H$_\text{i}$ in triclinic ordered Hf$_{0.5}$Ti$_{0.5}$O$_2$ [#2] was studied in r²SCAN with HSE06 band edges (remark: further charges may be stable), where its number of unpaired electrons per defect of charge +1 equals 0.00 and its number of unpaired electrons per defect of charge 0 equals 1.
orthorhombic ScPdGa$_2$(010) [#63] (terminated by Pd over 2 Ga) was studied in r2SCAN, where its γ$_{surf}$ equals 1.3 J/m2.